Computed values

| Compound | Symmetry | Theory | Remark | Result |
|---|---|---|---|---|
| VSc16Ca7Se32 | C2/m, #12 | HSEsol | the magnetic order is undecided | magnetic moment 0.05 Bohr magnetons per atom |
| LiNbO3-type ZnPbO3 | R3c, #161 | r2SCAN+rVV10 | - | theoretical density 8.81 g/cm3; energy relative to the most stable decomposition products 1 meV per atom; cohesive energy E_c 3.95 eV per atom |